First-principles data

Q: What does DD-PBE0 on HSE06 geometries give for the Hf-vacancy pair (HfAl–VN) in wurtzite aluminum nitride (charge 0, spin 1, about Cs symmetry, nucleus: Al with 3 N at 1.89 to 1.92 Å, 2.84 Å from the atom with the most spin) (remark: the isotropic part lacks core polarization)?
A: The isotropic ²⁷Al hyperfine coupling a is 82.6 MHz and the axial ²⁷Al hyperfine coupling b (A∥ = a + 2b) is 8.10 MHz.

Q: What does DD-PBE0 on HSE06 geometries give for the Ge-Zr pair (GeAl–ZrAl) in corundum (alumina) (charge -1, spin 1/2, about C3 symmetry, nucleus: Al with 6 O at 1.85 to 1.98 Å, 4.75 Å from the atom with the most spin, mean of 3 alike) (remark: the isotropic part lacks core polarization)?
A: The isotropic ²⁷Al hyperfine coupling a is 4.31 MHz and the axial ²⁷Al hyperfine coupling b (A∥ = a + 2b) is 0.33 MHz.